DFT results

compound & symmetry & functional & result \\
\hline
Ti5GaSn3 & P63/mcm, No. 193 & r2SCAN & V_zz(Ga) 2.93 ×10²¹ V/m²; (V_xx − V_yy)/V_zz at the Ga site 0.00; Ga quadrupolar coupling magnitude 12.1 MHz; position of the highest-frequency peak in the gallium NQR spectrum 6.07 MHz; V_zz(Sn) -10.1 ×10²¹ V/m²; (V_xx − V_yy)/V_zz at the Sn site 0.72 \\
AgInO(SeO4) & C2/c, No. 15 & r2SCAN & conduction-band effective mass along b 0.31 m₀; electron effective mass at 11° from the c axis 0.33 m₀; m_n* at 11° to the bc-plane normal 0.42 m₀ \\
Ce4As3 & I-43d, No. 220 & r²SCAN+rVV10 & number of electrons in occupied 5d states per Ce atom 2.1; number of electrons in occupied 4f states per Ce atom 1.2; E_F-referenced center of mass of the occupied Ce 4f partial DOS -0.52 eV; number of electrons in occupied 4s states per As atom 1.5; E_F-referenced center of mass of the occupied As 4s partial DOS -10.77 eV; number of electrons in occupied 4p states per As atom 3.7 \\
La2Mo2N5 & P4/mmm & r2SCAN & ε_2 at 3 eV excluding the intraband (Drude) term 9.6; ε_2 at 5 eV excluding the intraband (Drude) term 6.5 \\
ZrCoIrAl & F-43m, No. 216 & r2SCAN & Co–Al nearest-neighbor distance 2.70 Å; Zr–Co nearest-neighbor distance 2.70 Å; Zr–Ir nearest-neighbor distance 2.70 Å \\
Pd2PtTe4 & C2/m, No. 12 & r2SCAN & ε_2 at 0.5 eV excluding the intraband (Drude) term 100; ε_2 at 0.75 eV excluding the intraband (Drude) term 73; ε_2 at 1 eV excluding the intraband (Drude) term 49; ε_2 at 1.25 eV excluding the intraband (Drude) term 37; ε_2 at 1.5 eV excluding the intraband (Drude) term 26; ε_2 at 2 eV excluding the intraband (Drude) term 14 \\
Ca3Zn7Ga4 & C2/m, No. 12 & r2SCAN & product of resistivity and electron mean free path along the least favourable axis 20.8 ×10⁻¹⁶ Ω m² \\
WPd14Cu & P4/mmm, No. 123 & r2SCAN & average Bader volume of W 13.4 Å3; average Bader volume of Pd 15.1 Å3; average Bader volume of Cu 11.2 Å3 \\
(NH4)2PaF7 & P21/c, No. 14 & r²SCAN+rVV10 & average Bader volume of N 14.9 Å3; average Bader volume of H 2.5 Å3; average Bader volume of Pa 13.7 Å3; average Bader volume of F 14.0 Å3 \\
Cs4U(SCN)8 & P4/n, No. 85 & r²SCAN+rVV10 & shear modulus of elasticity 4.4 GPa; Young modulus 11.6 GPa; Poisson's ratio 0.31; density 2.68 g/cm³; B 10.3 GPa; universal anisotropy 0.42 \\
C6H6CuN2O4 & C2/c, No. 15 & HSE06 & computed band gap E_g 4.14 eV \\
SrFeRuAs2 & I-4m2, No. 119 & r2SCAN & d(log moment)/d(log volume) 0.48; B 77.4 GPa \\
Rb2Tl2ZnF6 & C2/m, No. 12 & HSE06 & computed minimum direct band gap 5.09 eV; computed SOC-corrected band gap 4.55 eV; computed smallest direct gap including spin–orbit coupling (SOC) 4.90 eV \\
Co4PdAl5 & P4/mmm, No. 123 & r2SCAN & N_3d(E_F) of Co in states/(eV·Co atom) 0.39; N_4d(E_F) of Pd in states/(eV·Pd atom) 0.25; N_3p(E_F) of Al in states/(eV·Al atom) 0.15 \\
Li4Cr3Sn5O16 & Cm, No. 8 & r²SCAN+U & Li–O nearest-neighbor distance 1.78 Å; Cr–O nearest-neighbor distance 1.98 Å; Sn–O nearest-neighbor distance 2.03 Å \\
K2SnS3 & P-1 & r²SCAN+rVV10 & number of electrons in occupied 3p states per K atom 6.0; mean energy of the filled potassium 3p states measured from the valence band edge -12.56 eV; number of electrons in occupied 5s states per Sn atom 1.1; mean energy of the filled tin 5s states measured from the valence band edge -7.73 eV; number of electrons in occupied 5p states per Sn atom 2.0; number of electrons in occupied 3p states per S atom 4.9 \\
RaBiO2Br & Cmcm, No. 63 & r²SCAN+rVV10 & computed minimum direct band gap 3.45 eV; computed SOC-corrected band gap 3.14 eV \\
Hf2FePt & P4/mmm, No. 123 & r2SCAN & formation energy -0.63 eV/atom \\
Sc2Se & P-3m1 & r2SCAN & free-carrier plasma energy without interband screening 1.65 eV; lowest plasmon energy ħω_pl 16.23 eV; fraction of incident sunlight absorbed by an opaque specimen 56 %; luminous transmittance T_lum for a 10 nm thin film 39 %; hyperbolic window width 0.00 eV; absorptive part ε_2 of the interband dielectric function averaged from 800 to 2500 nm 23 \\
La6NiSb2 & P-62m & r²SCAN+rVV10 & Bader partial charge averaged over La sites 0.88 e; Bader partial charge averaged over Ni sites -1.73 e; Bader partial charge averaged over Sb sites -1.78 e \\
Ca2LaZn2In2 & R-3m, No. 166 & r2SCAN & ε_2 at 3 eV excluding the intraband (Drude) term 11; ε_2 at 5 eV excluding the intraband (Drude) term 5.8 \\
Ba2Pd4In3Ga & P-4m2, No. 115 & r2SCAN & ε_2 at 3 eV excluding the intraband (Drude) term 6.6; ε_2 at 5 eV excluding the intraband (Drude) term 4.1 \\
scheelite-type SrMoO4 & I41/a, No. 88 & r2SCAN & elastic constant C16 -13.4 GPa \\
Bi4Po3S3 & R3m, No. 160 & r²SCAN+rVV10 & Bader partial charge averaged over Bi sites 0.94 e; Bader partial charge averaged over Po sites -0.29 e; Bader partial charge averaged over S sites -0.96 e \\